DFT results

rock-salt MgO with 2 Be for Mg in 16 formula units, lowest arrangement found, stress-free by DFT (LDA) (remark: not checked against measurements) -> energy with respect to 0.875 rock-salt MgO + 0.125 wurtzite BeO 182.4 meV per formula unit
a free-standing (001) film of 6 cation layers cut from monoclinic (P21/c) Hf0.5Zr0.5O2, Hf and Zr in alternate planes, with 1 H2O taken up on each face per 27 Å² cell by r2SCAN+rVV10 (remark: not checked against measurements; rough) -> triplet–singlet energy difference (positive when the singlet is lower) 4.8 eV
gas-phase InCl3···Al(C2H5)3 adduct formed prior to ligand exchange to In(C2H5)Cl2 and Al(C2H5)2Cl, spin multiplicity 1 by PBE0-D3(BJ)//ωB97X-D3(BJ) (remark: not checked against measurements) -> relative enthalpy at 298 K (vs. separated reactants) -59.6 kJ mol⁻¹
the gas-phase dissociative electron attachment e⁻ + NiF(OH) → Ni(OH) + F⁻ by r2SCAN-D4//ωB97X-D3(BJ) (remark: not checked against measurements) -> E_th (thermochemical, 0 K) 2.03 eV